First-principles data

| Compound | Symmetry | Case | Method | Calculated band gap [eV] | experimental value |
|---|---|---|---|---|---|
| Sr₂TeH₂ | I4/mmm | - | PBEsol+D3 | 1.55 | - |
| BeZn₂Hg₂Te₅ | P1 | - | OFR2 | 0.85 | - |
| Sc3Zn7Ga2 | C2/m | - | HSE | 0.00 | - |
| BeMg2Te2Se | Cm | - | AM05 | 1.67 | - |
| NaCl-type RuH(1 1 0) surface | - | 5.6 Å slab | HISS | 0.00 | - |
| SrCaO₂(1 1 0) surface | P4/mmm | 7.4 Å slab | HSE | 3.57 | - |
| PtCu₃Zn | C2/m | - | r²SCAN | 0.00 | - |
| GeTe₂ | P4₁2₁2 | - | LC-ωPBE | 5.46 | GeTe2 (phase not stated): optical gap = 0.7 eV (film, crystallised by annealing at 200 C, 100 nm thick, Tauc plot) |